DFT results

## rhombohedral F<sub>8</sub>MgNi<sub>3</sub> (R-3m)
r2SCAN+U+rVV10 results
Ni 3d orbital occupancy per atom: 8.1
occupied Ni 3d band center relative to the valence band maximum: -1.60 eV
F 2p orbital occupancy per atom: 5.7
occupied F 2p band center relative to the valence band maximum: -3.03 eV